{"formula": "(100)-oriented ordered In0.6Al0.4Sb surface", "sg": "Imm2, orthorhombic", "case": "6.8 Å film", "xc": "DFT-HSE06", "electron affinity [eV]": 4.42}
{"formula": "4Ha-niobium diselenide", "xc": "DFT-r2SCAN", "density of states within about 0.4 eV of the Fermi level [states/eV per atom]": 0.723}
{"formula": "InGa3Al8As12", "sg": "Cm, monoclinic", "xc": "r2SCAN-L", "remark": "doubtful", "mean electron effective mass [m_e]": 0.11}
{"formula": "NbIr", "case": "(101) thin film, about 9 Å thick, with Mn for the outermost Nb", "xc": "DFT-PBEsol", "work function [eV]": 4.65}
{"formula": "niobium monosulfide (NbS)", "sg": "P3m1, trigonal", "case": "Ce-for-Nb substitution, 1 in 18", "xc": "DFT-r2SCAN", "remark": "doubtful: it includes the strain energy of another functional's geometry", "substitution energy [eV]": -0.51}
{"formula": "Pb2SnSTe2", "sg": "P3m1, trigonal", "case": "Cl-for-Te substitution (next to 6 Pb), 1 in 8", "xc": "r2SCAN+rVV10", "remark": "doubtful", "net spin moment of the cell [μB]": 0.000, "largest spin moment on one atom [μB]": 0.000}
{"formula": "Mg2Zn2Al", "case": "(100) thin film, about 13 Å thick (on the ordered crystal's own axes), with Ca for the outermost Mg", "xc": "DFT-PBEsol", "mean distance to the nearest neighbour [Å]": 2.642, "height between the outermost atoms [Å]": 12.62, "distance from a replaced site to the nearest atom of the rest of the film [Å]": 3.025}
{"formula": "HfMoGa6", "sg": "P4/mmm, tetragonal", "case": "neutral Mo vacancy defect, 32-atom cell, from the pure elements", "xc": "r2SCAN+SOC", "formation energy [eV]": 0.25}
{"formula": "(110)-oriented KBaSb surface", "sg": "F-43m, cubic", "case": "8.6 Å film", "xc": "MGGAC", "electron affinity [eV]": 1.78}
{"formula": "Sr2Ir4ZnSn3", "sg": "P-4m2", "case": "neutral Ir vacancy (site 2 of 3), 30-atom cell, from the pure elements", "xc": "PET-OMat-S (machine-learned potential)", "formation energy [eV]": 0.51}
{"formula": "MnPd14Ga", "sg": "P4/mmm", "case": "Zn substituting for Pd (site 2 of 5), 1 in 28", "xc": "v2-sregTM", "density of states within about 0.4 eV of the Fermi level [states/eV per atom]": 1.024, "spin polarisation near the Fermi level [%]": -4.80, "largest spin moment on one atom [μB]": 3.938}
{"formula": "Pd2BiO4", "sg": "P-1", "case": "Pt substituting for Pd (site 3 of 4), 1 in 8", "xc": "DFT-HSE06", "substitution energy [eV]": 0.32}
{"formula": "KAuBr3", "case": "(100) thin film, about 11 Å thick (on the ordered crystal's own axes)", "xc": "DFT-PBEsol", "electron affinity [eV]": 4.98}
{"formula": "(11-20)-oriented Ir2CoPt surface", "sg": "R3m, rhombohedral", "case": "6.7 Å film", "xc": "DFT-HSE06", "calculated band gap [eV]": 0.00}
{"formula": "Ca4Mg2Co3Rh", "sg": "C2, monoclinic", "xc": "DFT-HSE06", "remark": "doubtful", "energy of mixing from Ca2MgRh2 and Ca2MgCo2 in the Immm structure [meV/atom]": -37.34}
{"formula": "ordered W0.75Mo0.25SSe0.5Te0.5", "sg": "P3m1, trigonal", "case": "As-for-S substitution (site 4 of 4), 1 in 16", "xc": "rVV10", "calculated gap between filled and empty levels [eV]": 0.000}
{"formula": "ordered PtS0.2Se0.8Te", "sg": "P3m1, trigonal", "case": "neutral Te vacancy defect (site 4 of 5), 45-atom cell", "xc": "HISS", "density of states within about 0.4 eV of the Fermi level [states/eV per atom]": 0.226}
{"formula": "SrCaNH", "sg": "Imma, orthorhombic", "xc": "DFT (LDA)", "remark": "doubtful", "hole mass (harmonic mean over directions) [m_e]": 2.463}
{"formula": "SrLa2O4", "sg": "Fd-3m, cubic", "case": "Hf-for-La substitution, 1 in 8", "xc": "DFT-r2SCAN", "lattice constant a [Å]": 10.22, "mean distance from the doped site to its 6 nearest neighbours [Å]": 2.122, "change in volume per atom [%]": -2.928}
{"formula": "(010)-oriented Sc6Ir5Pt surface", "sg": "Cmmm, orthorhombic", "case": "6.6 Å film", "xc": "r2SCAN+SOC", "density of states within about 0.2 eV of the Fermi level [states/eV per atom]": 0.500}
{"formula": "potassium hexafluoroplatinate(V) (KPtF6)", "case": "(11-20) thin film, about 7 Å thick, with H for the outermost F", "xc": "DFT-PBEsol", "height between the outermost atoms [Å]": 7.689, "distance from a replaced site to the nearest atom of the rest of the film [Å]": 1.545}
{"formula": "Al2GeS", "sg": "I-42d, tetragonal", "case": "As-for-Ge substitution, 1 in 8", "xc": "DFT-r2SCAN", "remark": "doubtful", "net spin moment of the cell [μB]": 0.162, "largest spin moment on one atom [μB]": 0.002}
{"formula": "(100)-oriented Hf2NiSi2 surface", "sg": "P4/mbm, tetragonal", "case": "6.1 Å film", "xc": "DFT-r2SCAN", "surface energy [J/m2]": 2.10}
{"formula": "Ni10InSn5", "sg": "Immm", "xc": "PET-OMat-S (machine-learned potential)", "volume [Å³/atom]": 14.4}